Calculated properties

GaN, iron substitutional on gallium complexed with a sulfur substitutional on nitrogen (Fe_Ga–S_N), charge 0, spin 2, about Cs symmetry, nucleus: Ga with 4 N at 1.95 to 1.96 Å, 4.76 Å from the atom with the most spin | DD-PBE0 on HSE06 geometries | quadrupole coupling eQVzz/h of ⁶⁹Ga 2.21 MHz | net spin on the atom (in its Voronoi cell) 0.006 electrons